{"formula": "MgSn4Se5", "sg": "C2/m", "xc": "SevenNet-l3i5 (machine-learned potential)", "B0 [GPa]": 47}
{"formula": "Nb2Sn3", "sg": "Cmce", "case": "(001) surface, 10.6 Å film", "xc": "HSE06 hybrid DFT", "calculated bandgap energy [eV]": 0.00}